DFT results

Calculations on Al2S3 [P61] (at 2 GPa) with PET-OMat-S+D3(BJ) (machine-learned potential) yield a mean atomic volume of 19.6 Å³ per atom.

Calculations on Y2ScAlO6 [P-6m2] (+1% biaxial strain in the (0001) plane) with LDA yield a mean atomic volume of 12.3 Å³ per atom.

With PBEsol, we obtain for Mo4InSe8 [F-43m] (+1.5% uniaxial strain along [110]) a mean atomic volume of 20.9 Å³ per atom.

With PBEsol, we obtain for Rb2BiNbO6 [Fm-3m] a mean atomic volume of 14.0 Å³ per atom.